Compound & Symmetry & Functional & Remark & Formation energy referenced to the Pm-3m phases of K3OI and Cs3OI [meV per atom] \\
\hline
tetragonal KCs2OI & #123 & TM & doubtful: the cell and its end members may not have kept one structure & 17.19 \\